Simulation summary

Nb5Mo3 (P4/mmm) by mBEEF -> average DOS within approximately ±0.2 eV of the Fermi level 0.711 states/eV per atom